hybrid DFT (HSE06) predicts that the fluorine–carbon complex (F$_{O}$–C$_{Al}$) in α-Al$_2$O$_3$ [#167] (charge +1, spin 1/2, about C1 symmetry, nucleus: O with 1 C at 1.39 Å and 3 Al at 1.97 to 2.19 Å, 1.39 Å from the atom with the most spin) has an isotropic ¹⁷O hyperfine coupling a of -14.7 MHz, an axial ¹⁷O hyperfine coupling b (A∥ = a + 2b) of -13.9 MHz, a quadrupole coupling eQVzz/h of ¹⁷O of -8.97 MHz, a field-gradient asymmetry η of 0.23, a net spin on the atom (in its Voronoi cell) of 0.068 electrons and a net s spin on the atom (in its PAW sphere) of 0.002 electrons.